{"formula": "CoPt₇Ge₄", "sg": "Pm, monoclinic", "case": "(001)-plane biaxial strain: +3%", "xc": "PBEsol", "lattice parameter a [Å]": 5.826, "cell parameter along the b axis [Å]": 4.120, "lattice constant c [Å]": 7.511, "mass per unit volume [g/cm^3]": 15.80, "nearest-neighbor distance averaged over all atoms [Å]": 2.441, "shortest Pt–neighbor distance in the first coordination shell [Å]": 2.400}
{"formula": "MgCdZnSe3", "sg": "P63mc", "xc": "HSE06", "volume [Å3/atom]": 26.1}
{"formula": "TaPd₂Ni", "sg": "I4/mmm, tetragonal", "xc": "HISS", "calculated bandgap [eV]": 0.00}
{"formula": "C₁₄H₁₀N₄", "sg": "P1̄, triclinic", "xc": "TASK", "electron band mass [m_e]": 1.35}
{"formula": "ordered Ga₀.₂Al₀.₈P₀.₂As₀.₈", "sg": "R3m, rhombohedral", "case": "lattice fixed to that of InAl₄PAs₄", "xc": "r²SCAN", "hole effective mass (harmonic mean over directions) [m_e]": 0.241}
{"formula": "FeCu12In3", "sg": "P4/mmm", "case": "on the lattice of FePt12In3", "xc": "r²SCAN", "magnetization M [μ_B/atom]": 0.20}
{"formula": "ordered In₀.₅Al₀.₅S", "sg": "Cm, monoclinic", "xc": "SCAN", "hole effective mass (harmonic mean over directions) [m_e]": 0.386}
{"formula": "CdCuGe₂P₃As", "sg": "P1, triclinic", "xc": "MACE-MPA-0 (machine-learned potential)", "bulk modulus B0 [GPa]": 64}